Simulation summary

Calculations on Si on Hf's site next to Si on Hf's site in HfO2 in Pca21 (charge -1, spin 1/2, about C1 symmetry) with r²SCAN on HSE06 geometries (remark: this charge is never the stable one; the electron may be partly the host's own) yield a net spin on all the Hf atoms of 0.03 electrons, a net spin on all the O atoms of 0.34 electrons and a net spin on all the Si atoms of 0.62 electrons. With hybrid DFT (HSE06), we obtain for a N dopant on an O site next to a N dopant on an O site in ordered Hf₀.₅Zr₀.₅O₂ in Pc (polar o-phase, (001)-layered Hf/Zr superlattice, q = -1, spin-1/2, sites: O with 2 Hf + 1 Zr at 2.11 Å on average, and O with 2 Hf + 2 Zr at 2.19 Å on average, ~C1 local symmetry) (remark: this charge is never the stable one) a net spin on all the Hf atoms of 0.00 electrons, a net spin on all the N atoms of 0.88 electrons, a net spin on all the O atoms of 0.13 electrons and a net spin on all the Zr atoms of -0.01 electrons.